* the gas-phase ligand exchange Hf(N(CH3)2)4 + SiH2Cl2 → Hf(N(CH3)2)3Cl + SiH2ClN(CH3)2: transition-state theory with Eckart tunneling on r2SCAN-D4//ωB97X-D3(BJ) (remark: not checked against measurements; a far lower saddle may exist; overstated, as the saddle lies below the reactants) log10 rate constant (cm3 molecule-1 s-1, 100 °C, high-P limit) -11.5, log10 rate constant (cm3 molecule-1 s-1, 200 °C, high-P limit) -12.5, log10 rate constant (cm3 molecule-1 s-1, 300 °C, high-P limit) -13.2, log10 rate constant (cm3 molecule-1 s-1, 400 °C, high-P limit) -13.6